DFT results

| Formula | Symmetry | Case | Method | Remark | Result |
|---|---|---|---|---|---|
| BaBi2O4 | C2/m | - | r2SCAN+rVV10 | - | exfoliation energy 22.0 meV Å⁻²; per-atom exfoliation energy 42 meV/atom; ionization potential (IP) of the isolated layer 5.01 eV |
| Cs2NaErCl6 | Fm-3m | Cs vacancy | r2SCAN+rVV10 with HSE06 band edges | further charges may be stable | no-phonon line energy for electron trapping by the defect in charge state 0 5.27 eV; structural relaxation energy after a defect of charge 0 captures an electron 1.93 eV; average vibrational quantum for electron capture by a centre of charge 0 25 meV; lower limit on the Huang–Rhys factor for electron capture by a center of charge 0 75.8; classical NMP barrier (e⁻ capture, initial charge state 0) 1.45 eV; luminescence peak if a centre of charge 0 captures an electron radiatively 3.34 eV |
| Al2Ge2O7(001) | #14 | a half layer of O termination above O, from the bulk band edges | r2SCAN | - | E_vac − E_VBM 8.96 eV |
| MgGeAs2 | I-42d | Ge on Mg's site | r2SCAN with HSE06 band edges | - | emission FWHM at 300 K for hole capture in charge state +1 0.27 eV |
| BaAl4O7 | Pnma | O vacancy, site 8d at 0.11 0.61 0.65, in the growth that favours it most | r2SCAN with HSE06 band edges | further charges may be stable | formation energy in the +2 charge state with the Fermi level at the valence band maximum -7.08 eV; formation energy in the +1 charge state with the Fermi level at the valence band maximum -2.65 eV; formation energy in the 0 charge state with the Fermi level at the valence band maximum 0.74 eV |
| F6IrMg(01-12) | #148 | a half layer of F termination above 2 F and MgIr | r2SCAN | - | surface energy σ 0.39 J m-2 |
| Hf3Te2 | #139 | single copper impurity atom | r2SCAN+rVV10 | it replaces Hf | enthalpy of solution at saturation 1.36 eV; relaxation volume ΔV_rel -4.3 Å³ per solute atom |
| tungstenite (tungsten disulfide) | #194 | rhenium at the tungsten position paired with oxygen at the sulfur position (Re_W–O_S) | HSE06 | - | total spin moment for q = +1 0 μ_B; total spin moment for q = 0 1 μ_B |